DFT results

[r2SCAN with a full core hole] amorphous Ga₂O₃ (a-Ga₂O₃), O atom (neighbours Ga at 1.77 Å (which has 4 O), Ga at 1.80 Å (5 O)), quenched structure 4, no defects, broadening of 1 eV, energy axis shifted so the ZnO peak matches experiment (remark: such values missed their lab check; a learned potential made the glass): onset of the O K-edge absorption (where the cross-section reaches 0.25 Mb) = 531.93 eV, centroid of the O K-edge absorption (over 528 to 548 eV) = 538.78 eV, peak energy of the O K-edge absorption (1st of 3 peaks) = 533.7 eV, peak energy of the O K-edge absorption (2nd of 3 peaks) = 539.4 eV, peak energy of the O K-edge absorption (3rd of 3 peaks) = 544.2 eV
[HSE06 on r2SCAN geometries] amorphous InGaZnO4 of low density (5.24 g/cm³), In atom (bonded to 5 O; 3.59 Å from the defect) at an O vacancy holding two H (charge 0; as two H on metals; the missing O was bonded to 2 In and 2 Zn; nearest metals Zn at 2.1 Å, In at 2.2 Å, Zn at 2.6 Å, In at 3.2 Å and Ga at 3.4 Å) (remark: such values missed their lab check, which had only other elements; a learned potential made the glass; includes a lasting rearrangement of the glass): quadrupole coupling C_Q of ¹¹⁵In = -213 MHz
[DD-r2SCAN] wurtzite GaN [P63mc], W on Ga's site, in its lowest form at each charge (remark: not checked against measurements): transition level above valence band (+2/+1) = 2.01 eV, pressure coefficient of the transition level's height above the valence band (+2/+1) = -4 meV/GPa, pressure coefficient of the transition level's depth below the conduction band (+2/+1) = 42 meV/GPa
[scalar-relativistic r2SCAN] isolated system of one neutral vanadium atom and one neutral antimony atom, lowest-energy electronic state found: highest occupied orbital energy (2 Å apart) = -4.86 eV, highest occupied orbital energy (2.2 Å apart) = -4.97 eV, highest occupied orbital energy (2.4 Å apart) = -4.82 eV
[r2SCAN+rVV10] single Cu adatom on 1 ML pseudomorphic Mo/W(110) (remark: the added element's arrangement is assumed): distance to the nearest Mo atom (at its lowest site) = 2.50 Å, height above the clean surface's outermost atom (at its lowest site) = 1.89 Å, Bader charge (at its lowest site) = -0.28 e, magnitude of its Hirshfeld spin moment (at its lowest site) = 0.00 μB
[scalar-relativistic MP2] an isolated pair of neutral I and Ir atoms, lowest electronic state found, relative to the separate atoms (remark: not checked against measurements): interaction energy (1.1 Å apart) = 210.9 eV
[r2SCAN+rVV10] bare Mo(110) surface, reaction FC6H4NH2 → C6H5FN* + H* (by N-H scission), simulation cell cross-section 1.12 nm²: Bader charge of the reacting Mo atom at the transition state = 0.26 e, Bader charge of the reacting N atom at the transition state = -1.17 e, Bader charge of the reacting H atom at the transition state = -0.01 e
[r2SCAN-D4/SMD//B3LYP-D4] breaking of the Ge-Te bond in a cluster model of GeTe, GeH₂(OH)-TeGeH₃, on reaction with OH⁻ in the aqueous phase, 3 more waters included explicitly, 1 mol dm⁻³ etchant, proceeds directly with no adduct (remark: this method missed its lab check): Gibbs energy barrier at 25 °C (largest rise from the reactants or any minimum reached first) = 41.9 kJ/mol, log10 of the Eyring rate per bond in s⁻¹ (25 °C, 1 mol/L of etchant) = 5.5
[ωB97M-V//ωB97X-D3(BJ)] gaseous SiCl3(O2CH), name: trichloro(formato)silane: change in the cation's energy on relaxing from the neutral's geometry = -0.83 eV
[rev-vdW-DF2//r2SCAN+rVV10] H2 adsorbed on bare monoclinic ZrO2(-111), coverage 0.75 per nm², intact: adsorption energy (negative if bound) = -0.15 eV
[PBE0-D3(BJ)//ωB97X-D3(BJ)] gaseous Co(CO)(NO)(CNMe), name: carbonyl(methyl isocyanide)(nitrosyl)cobalt (remark: not checked against measurements; the double hybrid and the other functionals disagree): adiabatic electron affinity = 1.17 eV, anion vertical detachment energy = 1.83 eV
[optB88-vdW//PBE0-D3(BJ)] gas-phase reaction WO2Br → WOBr + O (remark: not checked against measurements): reaction enthalpy at 298 K = 734.1 kJ/mol
[RPBE + defect scattering theory] RhAl [Pm-3m], Co on Al's site (remark: not checked against measurements; may not be converged with the cell's size; the functionals differ widely): residual resistivity in the dilute limit = 9.66 μΩ cm per at.%
[LAK on r2SCAN geometries] amorphous oxide with a metal composition of In:Ga:Zn = 2:1:3, O atom (bonded to 2 In and 2 Zn; to 1 In and 2 Zn without the defect; 3.88 Å from the defect) at interstitial H (charge -1; as a hydroxyl; nearest metals Zn at 2.5 Å, Zn at 2.6 Å, In at 2.7 Å, In at 2.9 Å and Zn at 2.9 Å) (remark: such values missed their lab check; a learned potential made the glass; it may ionize in a larger cell; metals trap two of the electrons, and in HSE06 such forms are almost never as stable as charge +1): quadrupole coupling C_Q of ¹⁷O = -2.17 MHz
[optB88-vdW//rev-vdW-DF2] reaction chd* → cyclo[CH2CHCHCHCHCH]* + H* on Ru/Si-terminated CsCl-type RuSi(110), chd: 1,3-cyclohexadiene (remark: the same calculation in rev-vdW-DF2 missed its lab check): activation barrier from the adsorbed reactant = 0.91 eV, energy of the transition state relative to the gas-phase reactant = -0.50 eV
[PBEsol ΔSCF on r2SCAN geometries] zircon (ZrSiO₄), Hᵢ-Hᵢ, charge 0, atom: O with 1 Si at 1.62 Å and 2 Zr at 2.23 to 2.29 Å, 1.9 Å from the defect (remark: such values missed their lab check): core-level O 1s binding-energy shift (relative to the perfect crystal) = -0.35 eV